Simulation summary

* trigonal HfNiAuAl [P-3m1], Sc at the Hf position (Sc<sub>Hf</sub>), sublattice concentration 1/8: PBEsol energy of substitution -0.38 eV